First-principles data

Task: estimate the r2SCAN+rVV10 result for a Cl atom (bonded to Ga of the surface) of reacted SiCl4 (split into Cl3Si (on O and Zn) and Cl (on Ga)) on bare amorphous InGaZnO4 (coverage 0.86 per nm²) (remark: one small patch, and a learned potential made the glass; other products may be lower).
Answer: Cl–Ga bond length to the surface 2.13 Å and height along the surface normal, measured from the adsorbate-free slab's topmost heavy atom 0.7 Å

Task: estimate the r2SCAN+rVV10 result for SiH3(NMe2) adsorbed on bare NiSi(010), in the setting Pnma, whose b is the shortest axis (adsorbed as the whole molecule, 0.89 per square nanometre) (remark: the thin slab distorts; the surface is metastable, as it has a lower form).
Answer: net Bader charge of the adsorbate -0.23 e and Δφ upon adsorption -1.04 eV

Task: estimate the r2SCAN with HSE06 band edges result for interstitial Cr in zinc-blende GaP (F-43m) (remark: a lower state may be missing; a charge may not be stable).
Answer: highest stable charge q 2 e and minimum stable charge state -1 e

Q: What does optB88-vdW on rev-vdW-DF2 geometries give for an ordered monolayer of the sulfonic acid C12H26O3S (R-SO3H → RSO3* + ½ H2, R = dodecyl) on pristine (100) facet of Cu (surface density 3.94 molecules per nm², 1 in each cell) (remark: not checked against measurements)?
A: The monolayer formation energy per molecule from the uncoated substrate and the vapor (negative values favorable) is -2.77 eV.

Task: estimate the r²SCAN result for HfO<sub>2</sub>:Al,Nb (6.25 and 6.25 cat%, respectively) in the monoclinic P21/c phase (epitaxial constraint: polar phase (001), biaxial strain 0%, orientation of lowest energy for this phase, 1 SQS, Hf<sub>28</sub>Al<sub>2</sub>Nb<sub>2</sub>O<sub>64</sub>) (remark: not checked against measurements).
Answer: pseudocubic lattice parameter, shortest axis 4.991 Å, intermediate pseudocubic lattice parameter 5.247 Å and longest pseudocubic axis 5.257 Å

Q: What does PBEsol (partly with r2SCAN force constants) + T-matrix and Boltzmann transport give for substitutional As on the B site (As<sub>B</sub>) in c-BN (+2 charge state, 1 × 10²⁰ defects per cm³, excluding phonon scattering by free carriers) (remark: the same calculation in r2SCAN missed its lab check on dopants that give free carriers; the defect's scattering is probably a little low; from a small supercell, whose images affect the defect strongly)?
A: The mean phonon scattering rate at 3 THz due solely to defect-induced IFC changes is 0.034 ns⁻¹, the mean phonon scattering rate at 4 THz due solely to defect-induced IFC changes is 0.11 ns⁻¹, the mean phonon scattering rate at 6 THz due solely to defect-induced IFC changes is 0.68 ns⁻¹, the mean phonon scattering rate at 8 THz due solely to defect-induced IFC changes is 2.5 ns⁻¹, the mean phonon scattering rate at 12 THz due solely to defect-induced IFC changes is 20 ns⁻¹ and the mean phonon scattering rate at 16 THz due solely to defect-induced IFC changes is 63 ns⁻¹.

Task: estimate the ωB97M-V//ωB97X-D3(BJ) result for the gas-phase conversion of ZnCl<sub>2</sub> to Zn(HCOO)Cl via protonolysis by HCOOH with release of HCl.
Answer: Eckart κ(T) for the highest transition state at T = 100 °C 1, Eckart κ(T) for the highest transition state at T = 200 °C 1, Eckart κ(T) for the highest transition state at T = 300 °C 1 and Eckart κ(T) for the highest transition state at T = 400 °C 1

Q: What does a collision-limit estimate on r2SCAN-D4//PBE0-D3(BJ) give for the gas-phase reaction ScCl3(NCMe) → ScCl3 + MeCN (NCMe: acetonitrile) (remark: not checked against measurements)?
A: The upper bound on log10(k∞/s⁻¹) at 200 °C is 2.5, the upper bound on log10(k∞/s⁻¹) at 300 °C is 5.1 and the upper bound on log10(k∞/s⁻¹) at 400 °C is 6.9.